Calculated properties

With RPBE//r2SCAN+rVV10, we obtain for the etch step (*O)SiF3 + PF3(g) → *OPF2 + SiF4(g) (PF3 breaking the last Si-O back bond; once the site has reacted with 2 HF) on amorphous SiO2 with a surface OH density of 4.1 nm⁻² (scission of the 1.60 Å bond at the Si with starting bonds Si-F 1.56, 1.57, 1.57 Å and Si-O 1.60 Å, in-plane cell area 1.45 nm²) (remark: not checked against measurements; a better way to the gas may need less; one patch of a glass that a learned potential made; one site of one small amorphous model; the surface is metastable, as it has a lower form) a desorption energy E_des of the volatile product of -0.42 eV.